First-principles data

Calculations on Li2Pb2S3 (C2/m) with G0W0 with spin-orbit coupling yield a theoretical band-gap energy of 1.4 eV.
Calculations on the Li-Cd compound Li8Cd (I4/mmm) with DFT (r2SCAN) yield a theoretical band-gap energy of 0.0 eV.
Calculations on SrZrO3 (Pnma) with DFT-PBEsol yield a theoretical band-gap energy of 3.8 eV.
Calculations on In4 Sb2 Se9 (P21/m) with DD-RSH-CAM with spin-orbit coupling yield a theoretical band-gap energy of 1.7 eV.
With r2SCANh, we obtain for Ge3 P16 Si4 Ti1 Zn8 (I-4) a theoretical band-gap energy of 1.7 eV.
Calculations on Ba16 O15 Sb1 (Fmmm) with r2SCAN0 yield a theoretical band-gap energy of 1.8 eV.
Calculations on Sr2La2O5 (Cmcm) with r2SCAN+rVV10 yield a theoretical band-gap energy of 3.5 eV.
With r2SCANh, we obtain for bismuth gallium aluminum nitride (BiGa24Al7N32) (P1) (spin polarisation off) a theoretical band-gap energy of 2.0 eV.
Calculations on B4 O9 Sm2 (P-1) with hybrid DFT (HSE06) (remark: 4f levels left out) yield a theoretical band-gap energy of 7.2 eV.
With hybrid DFT (HSE06), we obtain for cesium lutetium copper telluride (CsLu3Cu2Te6) (C2/m) a theoretical band-gap energy of 1.0 eV.
With r2SCANh, we obtain for SrMg3Zn12Se16 (I-4m2) a theoretical band-gap energy of 2.6 eV.
With hybrid DFT (HSE06), we obtain for K2ZrTe3 (P21/c) a theoretical band-gap energy of 0.8 eV.